Computed values

Task: estimate the GGA-PBEsol result for a neutral hafnium monovacancy in trigonal HfZr2N3 (space group No. 164) (24-atom cell, chemical potentials of the pure elements) (remark: doubtful).
Answer: defect formation energy 3.31 eV

Q: What does LDA give for monoclinic ScInSi2O7 (space group No. 5)?
A: The volume per atom is 11.5 Å³/atom.

Q: What does r2SCAN+SOC give for rhombohedral InGaTe2 (space group No. 166)?
A: The computed band gap is 0.00 eV.

Task: estimate the RPBE result for Bi substituting for Te (site 1 of 3) in Sn4Ge2Se3Te3 (space group Pm) (1 in 6) (remark: doubtful: it includes the strain energy of another functional's geometry).
Answer: energy of substitution 1.02 eV

Task: estimate the LDA result for orthorhombic RuNbO4 (space group No. 65).
Answer: near-Fermi-level density of states (DOS, window half-width ≈ 0.4 eV) 0.665 states/eV per atom

Task: estimate the SevenNet-0 (machine-learned potential) result for a neutral O vacancy (site 1 of 4) in K3Ta2NbO9 (space group P4/mmm) (30-atom cell, from the pure elements).
Answer: defect formation energy 5.51 eV

Task: estimate the LDA result for a MnP-type PdSi(001) slab (film 6.0 angstroms in thickness).
Answer: surface energy σ 1.88 J/m^2

Task: estimate the HSE06@PBE result for trigonal PbGe2Si3C6 (space group No. 157).
Answer: computed band gap 2.64 eV

Task: estimate the MACE-MPA-0+D3(BJ) (machine-learned potential) result for neutral antisite iodine on the tellurium sublattice in trigonal BiTeI (space group No. 156) (27-atom cell, chemical potentials of the pure elements).
Answer: defect formation energy -0.35 eV

Q: What does Stillinger-Weber (force field) give for monoclinic Zn2SSe (space group No. 5)?
A: The volume per atom is 21.5 Å³/atom.

Q: What does LAK give for rhombohedral TiAlO3 (space group No. 161)?
A: The near-Fermi-level density of states (DOS, window half-width ≈ 0.4 eV) is 0.484 states/eV per atom, the spin polarization around the Fermi energy is 99.93 % and the maximum spin magnetic moment on a single atom is 0.900 Bohr magnetons.

Task: estimate the GGA-PBEsol result for a tetragonal YNi2B2C(100) slab (space group No. 139) (film 5.3 angstroms in thickness).
Answer: surface energy σ 2.45 J/m^2

Task: estimate the LDA result for an orthorhombic MgSiN2(100) slab (space group No. 33) (film 10.6 angstroms in thickness).
Answer: computed band gap 2.13 eV
When bulk MgSiN2 (Pna21) is measured, the band gap is 5.6 eV (X-ray emission and absorption).

Q: What does GGA-PBEsol give for a neutral oxygen monovacancy in rutile-type SiO2 (cell size N_atoms = 24)?
A: The mean outward NN displacement Δr around the defect is -0.048 Å and the displacement d_max of the most displaced host atom is 0.079 Å.

Task: estimate the HSEsol result for neutral antisite silicon on the germanium sublattice (site 2 of 2) in orthorhombic GeSiO4 (space group No. 47) (cell size N_atoms = 36).
Answer: computed largest spacing between adjacent energy levels near the Fermi level 5.005 eV and computed electronic gap between occupied and empty levels 5.005 eV

Task: estimate the PW91 result for monoclinic SnGe2SeTe2 (space group No. 8) (remark: doubtful: it includes the strain energy of another functional's geometry).
Answer: enthalpy of formation -0.17 eV atom⁻¹

Q: What does PBEsol+D3(BJ) give for P substituting for O (next to 1 Ga and 3 In) in GaZnInO4 (space group R3m) (1 in 16)?
A: The computed electronic gap between occupied and empty levels is 0.000 eV.

Task: estimate the GGA-PBE result for silicon-site gallium (next to 3 Si and 1 Sn) in trigonal Si2GeSn (space group No. 156) (25% Ga doping).
Answer: a 4.082 Å, lattice parameter c 6.976 Å, mean distance between the dopant and its 4 nearest neighbours 2.516 Å and relative change in mean atomic volume 1.705 %

Task: estimate the LDA result for triclinic SbI3F8 (space group No. 2) (remark: doubtful).
Answer: direction-averaged hole mass mh (harmonic mean) 3.491 m_e

Q: What does PW91 give for a trigonal TaNb2Ru9(0001) slab (space group No. 164) (film 13.3 angstroms in thickness) (remark: doubtful: it includes the strain energy of another functional's geometry)?
A: The surface energy σ is 2.30 J/m^2.

Task: estimate the GGA-PBE result for a monoclinic ScInN2(010) slab (space group No. 12) (film 6.5 angstroms in thickness).
Answer: electron affinity (EA) 3.98 eV

Q: What does optB86b-vdW+U give for hexagonal MgGdGa (space group No. 189)?
A: The near-Fermi-level density of states (DOS, window half-width ≈ 0.4 eV) is 0.396 states/eV per atom, the spin polarization around the Fermi energy is 12.39 % and the maximum spin magnetic moment on a single atom is 6.907 Bohr magnetons.

Task: estimate the GGA-PBEsol result for the (010) surface of alpha-ZrSi (space group Pnma) (5.7 Å film) (remark: doubtful: it includes the strain energy of another functional's geometry).
Answer: surface energy σ 2.02 J/m^2

Q: What does LDA give for a quaternary Heusler RuFeCoSi(110) slab (film 4.0 angstroms in thickness)?
A: The net magnetic moment μ is 0.99 Bohr magnetons per atom.

Q: What does LDA give for orthorhombic Mg2ZnO3 (space group No. 71) (remark: doubtful: it includes the strain energy of another functional's geometry)?
A: The enthalpy of formation is -2.41 eV atom⁻¹.

Task: estimate the PBE+D3(BJ) result for a hexagonal CdS(10-10) slab (film 10.7 angstroms in thickness).
Answer: ionisation energy 5.91 eV
When CdS (P63mc) is measured, the ionisation energy is 7.21 eV.

Task: estimate the GGA-PBEsol result for a neutral oxygen monovacancy (site 4 of 4) in orthorhombic HfTi2VO8 (space group No. 35) (24-atom cell, chemical potentials of the pure elements).
Answer: defect formation energy 3.67 eV

Task: estimate the GGA-PBEsol result for a Cu3Au-type VPt3(111) slab (film 4.5 angstroms in thickness).
Answer: electron work function 5.55 eV

Q: What does r²SCAN give for sulfur-site arsenic in orthorhombic Mg3SSeTe (space group No. 44) (1 out of 5)?
A: The a is 4.319 Å, the length of lattice vector b is 4.321 Å, the lattice parameter c is 17.69 Å, the mean distance between the dopant and its 4 nearest neighbours is 2.638 Å and the relative change in mean atomic volume is 1.311 %.

Task: estimate the r²SCAN result for a neutral W vacancy in a sheet of WHfSTe3 (36-atom cell, from the pure elements) (remark: doubtful: it includes the strain energy of another functional's geometry).
Answer: defect formation energy 2.04 eV

Q: What does r2SCAN+D3(BJ)-ATM give for trigonal LaYO3 (space group No. 164)?
A: The computed largest spacing between adjacent energy levels near the Fermi level is 4.374 eV and the computed electronic gap between occupied and empty levels is 4.374 eV.

Task: estimate the r2SCAN+D3(BJ) result for a freestanding sheet of rhombohedral Bi2Se3 (1L).
Answer: average nearest-neighbor distance ⟨dNN⟩ 2.895 Å, thickness between the outermost atoms 7.005 Å and a 4.131 Å